DFT results

HSE06+D3(BJ) gives a two-dimensional (2D) nanosheet of tetragonal BrOYb (space group P4/nmm, No. 129) (3-layer-thick film) (remark: doubtful) a vacuum work function of 7.58 eV.